ScGaAlN₃ in Imm2, No. 44, (010) facet, 8.7 Å thick film by RPBE (remark: doubtful: it includes the strain energy of another functional's geometry) -> surface energy 0.64 J/m2
B31 NiSi, (001) facet, 11.0 Å thick film by PBE -> surface energy 1.87 J/m2
CsCl-type VMn, (110) facet, 8.1 Å thick film by LDA (remark: doubtful) -> surface energy 3.70 J/m2
IrSbTe in Pca21, (010) surface, 12.8 Å film by r²SCAN (remark: doubtful: it includes the strain energy of another functional's geometry) -> surface energy 0.84 J/m2
ScTe₂Sb₃Se in R3m, No. 160, (11-20) facet, 4.2 Å thick film by PBE -> surface energy -0.04 J/m2
MgAl7 in R-3m, (11-20) surface, 7.2 Å film by PBEsol -> surface energy 1.03 J/m2
GeCSi₆ in Cm, No. 8, (010) facet, 7.3 Å thick film by MACE-MPA-0 (machine-learned potential) -> surface energy 1.05 J/m2
CdHg₂SeTe₂ in P3m1, No. 156, (11-20) facet, 9.2 Å thick film by r²SCAN -> surface energy 0.17 J/m2
orthorhombic PtSi in Pnma, No. 62, (001) facet, 12.0 Å thick film by PET-OMAD-S (machine-learned potential) -> surface energy 1.68 J/m2
hexagonal CdS, (11-20) facet, 4.1 Å thick film by PET-MAD-S 1.6 (machine-learned potential) -> surface energy 0.38 J/m2
TiNbGe₄ in F222, No. 22, (110) facet, 8.6 Å thick film by MACE-MPA-0 (machine-learned potential) -> surface energy 1.83 J/m2
In₂AlAs₃ in I-4m2, No. 119, (100) facet, 8.4 Å thick film by PBEsol -> surface energy 0.61 J/m2
In2AlN3 in Imm2, (010) surface, 20.3 Å film by PBEsol -> surface energy 1.66 J/m2
AgCuAl₂ in Cm, No. 8, (010) facet, 8.9 Å thick film by PBE -> surface energy 0.87 J/m2
PbSiGe₂ in R3m, No. 160, (11-20) facet, 6.2 Å thick film by PBEsol -> surface energy 0.65 J/m2
ordered GaAs₀.₈Sb₀.₂ in R3m, No. 160, (11-20) facet, 8.1 Å thick film by PBEsol -> surface energy 0.61 J/m2
FePdNi2 in I4/mmm, (100) surface, 3.6 Å film by MACE-MPA-0 (machine-learned potential) -> surface energy 1.79 J/m2
theta-Al₂O₃, (001) facet, 11.0 Å thick film by PBEsol (remark: doubtful: it includes the strain energy of another functional's geometry) -> surface energy 1.97 J/m2; vs experimental value: Al2O3 (phase not stated): mean surface energy = 0.905 J/m² (face)
LiAlO2 in P41212, (001) surface, 14.1 Å film by LDA (remark: doubtful: it includes the strain energy of another functional's geometry) -> surface energy 1.84 J/m2
InGa2P2Sb in P3m1, (11-20) surface, 4.1 Å film by PBEsol -> surface energy 0.38 J/m2
α-CsHF₂ in I4/mcm, No. 140, (100) facet, 6.1 Å thick film by LDA (remark: doubtful: it includes the strain energy of another functional's geometry) -> surface energy 0.27 J/m2
NaTaO₃ in Cmcm, No. 63, (100) facet, 7.2 Å thick film by PBEsol (remark: doubtful: it includes the strain energy of another functional's geometry) -> surface energy 0.30 J/m2
Al2CTe in R3m, (11-20) surface, 16.3 Å film by PET-MAD-S 1.6 (machine-learned potential) -> surface energy 0.21 J/m2
IrPtSi₂ in Pmn2₁, No. 31, (100) facet, 3.5 Å thick film by PBE (remark: doubtful: it includes the strain energy of another functional's geometry) -> surface energy 1.49 J/m2
ErTlSeTe in R3m, No. 160, (11-20) facet, 4.3 Å thick film by MACE-MPA-0 (machine-learned potential) -> surface energy 0.32 J/m2
AgSn₂ in Fm-3m, No. 225, (111) facet, 3.9 Å thick film by PET-OMat-S (machine-learned potential) -> surface energy 0.32 J/m2
Y2ScInN4 in I4/mmm, (100) surface, 11.9 Å film by r²SCAN+SOC (remark: doubtful: it includes the strain energy of another functional's geometry) -> surface energy 1.04 J/m2
RuPb₂ in P4₂/mnm, No. 136, (100) facet, 16.8 Å thick film by PBEsol -> surface energy 1.06 J/m2
ordered PbSe₀.₅Te₀.₅ in R-3m, No. 166, (11-20) facet, 6.8 Å thick film by PBE -> surface energy 0.45 J/m2
La₂Sb in I4/mmm, No. 139, (100) facet, 7.0 Å thick film by revPBE (remark: doubtful: it includes the strain energy of another functional's geometry) -> surface energy 0.78 J/m2
TiAl₄ in R-3m, No. 166, (11-20) facet, 5.9 Å thick film by PET-OMAD-S (machine-learned potential) -> surface energy 1.32 J/m2
Mn2V2O7 in C2/m, (010) surface, 12.8 Å film by LDA -> surface energy 0.92 J/m2